Computed values

Formula	Symmetry	System	Theory	Result
ordered ScSe$_{0.5}$S$_{0.5}$	P6$_3$/mmc	(11$\bar{2}$0) facet, thickness t = 9.2 Å	r2SCAN meta-GGA	mean distance to the nearest neighbour 2.525 Å; distance between the film's outermost nuclei 7.790 Å; shortest distance between two atoms 2.434 Å
Ag$_2$SO$_3$	P2$_1$/c	(001) facet, thickness t = 14.1 Å	HSE06 hybrid DFT	mean distance to the nearest neighbour 1.774 Å; distance between the film's outermost nuclei 14.13 Å; shortest distance between two atoms 1.472 Å
LuPdAl	P$\bar{6}$2m	(10$\bar{1}$0) facet, thickness t = 6.2 Å	r2SCAN meta-GGA	mean distance to the nearest neighbour 2.673 Å; distance between the film's outermost nuclei 4.799 Å; shortest distance between two atoms 2.564 Å
Sc2SbSe	Pmmn	(001) surface, 6.9 Å film	r2SCAN meta-GGA	mean distance to the nearest neighbour 2.779 Å; distance between the film's outermost nuclei 5.854 Å; shortest distance between two atoms 2.747 Å
Ga$_3$NAsSb	Imm2	(100) facet, thickness t = 7.5 Å	r2SCAN meta-GGA	mean distance to the nearest neighbour 2.227 Å; distance between the film's outermost nuclei 6.296 Å; shortest distance between two atoms 1.908 Å
ordered PdGe$_{0.5}$Si$_{0.5}$	P2$_1$	(100) facet, thickness t = 14.8 Å	GGA-PBEsol	mean distance to the nearest neighbour 2.464 Å; distance between the film's outermost nuclei 13.41 Å; shortest distance between two atoms 2.388 Å
CrIr$_2$Zn	P4/mmm	(110) facet, thickness t = 3.8 Å	GGA-PBEsol	mean distance to the nearest neighbour 2.452 Å; distance between the film's outermost nuclei 2.165 Å; shortest distance between two atoms 2.379 Å
ordered Cd$_{0.5}$Zn$_{0.5}$S	Pmc2$_1$	(110) facet, thickness t = 6.8 Å	HSE06 hybrid DFT	mean distance to the nearest neighbour 2.324 Å; distance between the film's outermost nuclei 4.965 Å; shortest distance between two atoms 2.227 Å
BaPd$_8$P$_2$	C2/m	(001) facet, thickness t = 22.5 Å	r2SCAN meta-GGA	mean distance to the nearest neighbour 2.407 Å; distance between the film's outermost nuclei 20.75 Å; shortest distance between two atoms 2.226 Å
ordered MoP$_{1.5}$As$_{0.5}$	Cm	(010) facet, thickness t = 9.4 Å	r2SCAN meta-GGA	mean distance to the nearest neighbour 2.310 Å; distance between the film's outermost nuclei 8.217 Å; shortest distance between two atoms 2.194 Å
ordered InP$_{0.5}$Sb$_{0.5}$	-	(110) slab, around 9 angstroms thick, outermost phosphorus swapped out for nitrogen	GGA-PBEsol	mean distance to the nearest neighbour 2.404 Å; height between the outermost atoms 7.046 Å; distance from a replaced site to the nearest atom of the rest of the film 2.103 Å
PuOBr	P4/nmm	(100) facet, thickness t = 4.0 Å	GGA-PBEsol	mean distance to the nearest neighbour 2.458 Å; distance between the film's outermost nuclei 2.863 Å; shortest distance between two atoms 2.194 Å